## tetragonal lanthanum zirconium iridium germanide La2ZrIr3Ge4 (P-4m2)
r2SCAN results
calculated energy band gap: 0.00 eV

## tetragonal Hf-Zr-Mn-Rh compound HfZrMnRh (P4mm)
r2SCAN results
unscreened free-electron (Drude) plasma energy: 3.08 eV
minimum unscreened plasma energy over polarizations: 2.45 eV
lowest plasmon frequency: 13.05 eV
solar absorptance of an opaque sample: 43 %
T_vis of a 10 nm film: 20 %
bandwidth of hyperbolic dispersion: 0.00 eV